Simulation summary

crystal, method, remark, result
GaN channel with a Ta₀.₉La₀.₁O₂.₄ dielectric, r2SCAN with hybrid band edges, a learned potential made the glass; this method failed a lab check: barrier for electrons, electron barrier 1.288 eV
CuGa₂ on AlGaAs₂(001), r2SCAN with HSE06 band edges, this method failed its lab check, electron barrier 1.00 eV; hole barrier 0.74 eV
Pbcn MgTe2O5(110) on I-42d CdSiAs2(101), r2SCAN+rVV10 with HSE06 band edges, -, valence offset (film less substrate) -1.56 eV; conduction offset (film less substrate) 0.26 eV
PtTe₂ monolayer contacted by Zn(10-10), r2SCAN+rVV10, -, change of vacuum level on adding the sheet 0.162 eV
Au(001) on Si3N4(0001) (α-silicon nitride structure), r2SCAN+rVV10 with HSE06 band edges, -, electron barrier 4.25 eV
cubic PtAl(111) on top of tetragonal ZrSiO₄(100), r2SCAN+rVV10, -, shortest distance across 1.83 Å; interface dipole 0.20 eV
"KNbO₃/SrSnO₃ heterostructure, (001) orientation, at the in-plane lattice constant of SrZr₀.₅Hf₀.₅O₃", a dielectric-dependent hybrid + spin-orbit coupling, -, hole barrier from the first layer into the second 0.819 eV; theoretical first layer's gap 2.698 eV; theoretical second layer's gap 4.063 eV
film of orthorhombic Cu₃Ge(100) on rhombohedral InSe(0001), r2SCAN+rVV10 with HSE06 band edges, this method failed a lab check: a barrier's change between two metals on one substrate, electron barrier -0.05 eV; hole barrier 1.18 eV